LDA gives InGaAl3P5 (Imm2) a calculated bandgap of 1.45 eV.
HSE06 predicts that Cu3Na3P2S6Se2 (P1, no. 1) has a calculated bandgap of 2.90 eV.